Compound; Symmetry; System; Method; Remark; Result
Sc3ZrO; Cm; -; r2SCAN; -; density of states within about 0.4 eV of the Fermi energy 1.026 states/eV per atom
NaCd₄As₃; No. 166; Bi incorporated on the Cd sublattice (4-fold site), 1 in 16; HSE06; -; density of states within about 0.4 eV of the Fermi energy 0.135 states/eV per atom
Mg₁₄InGa; No. 123; neutral N at an interstitial site, 64-atom cell; LDA; doubtful; density of states within about 0.4 eV of the Fermi energy 0.350 states/eV per atom
MnCo2Ge; Fm-3m; Sb substituting for Mn, 1 in 8; r2SCAN; -; "density of states within about 0.4 eV of the Fermi energy 0.333 states/eV per atom; spin polarization near the Fermi level 58.20 %; total spin magnetic moment of the cell 38.19 μB; maximum site-projected spin moment 3.393 μB"
MoSe₃; No. 63; -; rSCAN; -; density of states within about 0.4 eV of the Fermi energy 0.531 states/eV per atom
TiNb₅C₂As₂; No. 38; -; r2SCAN; -; "density of states within about 0.4 eV of the Fermi energy 0.481 states/eV per atom; mixing energy relative to Nb₃CAs and Ti₃CAs in the Cmcm structure -27.45 meV per atom"
TaW₃S₅Se₃; No. 156; neutral W monovacancy (site 3 of 3), 36-atom cell; HSE06+D3(BJ); -; density of states within about 0.4 eV of the Fermi energy 0.267 states/eV per atom
Hf₃FeCo₂; No. 164; -; BEEF-vdW; -; "density of states within about 0.4 eV of the Fermi energy 0.650 states/eV per atom; spin polarization near the Fermi level 30.10 %; maximum site-projected spin moment 1.024 μB"
BaMg₂Ge₂; No. 139; Pb incorporated on the Mg sublattice, 1 in 10; LDA; -; density of states within about 0.4 eV of the Fermi energy 0.410 states/eV per atom
TiNbSi₄; No. 12; neutral Nb monovacancy, 36-atom cell; r2SCAN; -; density of states within about 0.4 eV of the Fermi energy 0.299 states/eV per atom
Y₆SbP₂S₃; No. 12; -; AM05; -; density of states within about 0.4 eV of the Fermi energy 0.311 states/eV per atom
Ru3GeSi2; P4/mmm; neutral Ru-on-Si antisite, 24-atom cell; r2SCAN; -; density of states within about 0.4 eV of the Fermi energy 0.305 states/eV per atom